First-principles data

Crystal	Symmetry	System	Theory	Remark	Result
amorphous In-Ga-Zn-O (In:Ga:Zn = 2:1:1)	-	O atom (bonded to 1 In, 1 Ga and 1 Zn at 1.84 to 2.06 Å), defect-free, quenched sample 7	r²SCAN with semicore states	such values missed their lab check; a learned potential made the glass	C_Q(¹⁷O) 6.09 MHz
gas-phase dissociative ionization e⁻ + Co(CO)2(NO)(CNMe) → Co(CO)2(NO) + CNMe⁺ + 2 e⁻	-	CNMe: methyl isocyanide	B2GP-PLYP-D3(BJ)//ωB97X-D3(BJ)	not checked against measurements	0 K thermochemical limit for the reaction 13.08 eV
bare Ru(0001)	-	reaction HfCp(OMe)3 → Hf(C5H5)(OMe)2* + OMe* (HfCp(OMe)3 = (cyclopentadienyl)trimethoxohafnium), 1.01 nm² cell	RPBE//r²SCAN+rVV10	not checked against measurements	reaction energy with the products still adsorbed and the surface annealed, referenced to the separated reactants 0.33 eV
wurtzite CdS	P63mc	interstitial Ru	r²SCAN+rVV10 with HSE06 band edges	a lower state may be missing; less sure for a partly filled d or f shell	E(2+/1+) - E_VBM 1.30 eV; E_CBM - E(2+/1+) 0.93 eV; E(1+/0) - E_VBM 1.75 eV; E_CBM - E(1+/0) 0.48 eV